Computed values

At the PET-OMAD-S (machine-learned potential) level, TaTi₃V₆W₂ in R3m, no. 160 shows a cell volume per atom of 15.0 Å³ per atom.
According to GGA-PBEsol, Rh2AsBi in P21/c has a cell volume per atom of 18.1 Å³ per atom.
According to GGA-PBEsol, Ag₂HgOSe₂SiTe in Cm, no. 8 has a cell volume per atom of 24.0 Å³ per atom.
According to HSE, As₃Ir₄S₄Sb in R3, no. 146 has a cell volume per atom of 16.7 Å³ per atom.
According to r²SCAN, Ir₈Ni in I4/mmm, no. 139 has a cell volume per atom of 14.0 Å³ per atom.
According to GGA-PBEsol, AgInBi in Immm has a cell volume per atom of 24.2 Å³ per atom.
At the GGA-PBEsol level, As₇Nb₂PTa₂ in P1, no. 1 shows a cell volume per atom of 17.4 Å³ per atom.
According to GGA-PBEsol, Ce2TeSeF2 in P4mm has a cell volume per atom of 20.5 Å³ per atom.
According to GGA-PBEsol, KNaO₄PTl in I4̄, no. 82 has a cell volume per atom of 15.8 Å³ per atom.
According to bond-order (force field), ordered Cd₀.₂Zn₀.₈Te in Cm, no. 8 has a cell volume per atom of 28.6 Å³ per atom.
According to GGA-PBEsol, CrNi2 in I4/mmm has a cell volume per atom of 10.5 Å³ per atom.
According to MS1, half-Heusler AsCoTi in F4̄3m, no. 216 has a cell volume per atom of 14.3 Å³ per atom.